PBE run on Fe3AuNi8 [#47] finished: density of states N(E) averaged over approximately E_F ± 0.4 eV = 0.922 states/eV per atom, spin polarisation in the vicinity of the Fermi level = -63.11 %, maximum atom-resolved spin moment = 2.925 μB
AM05 run on Mg14SnSb [#38], -1.2% equibiaxial strain in (001) finished: density of states N(E) averaged over approximately E_F ± 0.4 eV = 0.415 states/eV per atom
PBE run on BaFe4Sb12 [#204] finished: density of states N(E) averaged over approximately E_F ± 0.4 eV = 0.526 states/eV per atom, spin polarisation in the vicinity of the Fermi level = -55.00 %, maximum atom-resolved spin moment = 0.490 μB
r2SCAN run on BaFeO3 [Pm-3m], spins ferromagnetic finished: density of states N(E) averaged over approximately E_F ± 0.4 eV = 0.159 states/eV per atom, spin polarisation in the vicinity of the Fermi level = 35.05 %, maximum atom-resolved spin moment = 3.288 μB